HSE06 (on a learned potential's structures, which DFT didn't relax again where its forces were small, with any size correction from that potential's own relaxations, and in HSE06's lattice) gives Al1 Li2 O4 Y1 (I-42m, #121) (ion: O, by: vacancy, directions: 3) (remark: here with no correction for the supercell's size) an E<sub>m</sub>(V_O) for 3D percolation (HSE06) of 0.87 eV.